DFT results

1. hexagonal MoNiRu2 [#187]: SevenNet-l3i5 (machine-learned potential) formation energy 0.11 eV per atom
2. monoclinic Cs2ORb4Te2 [#12]: r²SCAN+D3(BJ)-ATM mean electronic relative permittivity 3.858, long-wavelength refractive index (mean over directions) 1.964